Compound & System & Method & Length of the new Ge-F bond in the product [Å] & Length of the new Ge-H bond in the product [Å] \\
\hline
Ge(111), with one H on each top Ge atom & etch step (*Ge)2GeF2 + HF(g) + HF(g) → (*Ge)GeF3 + *GeH + HF(g) (HF breaking the Ge-Ge back bond, with a second HF as the proton's relay; once the site has reacted with 1 HF), 1.25 nm² cell & r²SCAN+rVV10 & 1.74 & 1.52 \\